At the r2SCAN+rVV10 level, the (0001) surface plane of 2H-tungsten ditelluride (#194) shows an E_surf of 0.20 J/m².
According to r2SCAN, the (111̄) surface plane of Fe₄Ti₂O₉ (#9) has an E_surf of 1.11 J/m².
According to r2SCAN+rVV10, the (114) surface plane of NiGa₂ (#139) (without spin polarization) has an E_surf of 1.61 J/m².
According to r2SCAN, the (212) surface plane of MnTl₃ (#136) has an E_surf of 0.47 J/m².
At the r2SCAN+rVV10 level, the (210) surface plane of TiVP (#62) shows an E_surf of 2.42 J/m².
According to r2SCAN, the (110) surface of zircon-type ScVO4 (I41/amd) has an E_surf of 0.85 J/m².
At the r2SCAN level, the (011̄2) surface plane of Au₇Tl₂ (#166) shows an E_surf of 0.62 J/m².
At the r2SCAN level, the (112̄0) surface plane of Mn₂NiPtSb₂ (#160) shows an E_surf of 1.19 J/m².
According to r2SCAN+rVV10, the (310) surface plane of Bi₂GeO₅ (#36) has an E_surf of 0.91 J/m².
At the r2SCAN level, the (101̄0) surface plane of calcium zinc oxysulfide (CaZnOS) (#186) shows an E_surf of 0.67 J/m².
According to r2SCAN, the (001) surface plane of Cu₄SnS₄ (#62) has an E_surf of 0.35 J/m².
At the r2SCAN level, the (001) surface plane of HfWSi (#62) shows an E_surf of 2.67 J/m².
According to r2SCAN, the (112̄6) surface plane of Cu₃ScSe₃ (#148) has an E_surf of 0.39 J/m².
According to r2SCAN, the (111) surface plane of PdCdSb (#216) has an E_surf of 0.74 J/m².
At the r2SCAN level, the (001) surface plane of CaNi₂SnAs (#107) (without spin polarization) shows an E_surf of 0.79 J/m².
According to r2SCAN, the (113) surface plane of FePd₁₅Sn₄ (#123) has an E_surf of 1.44 J/m².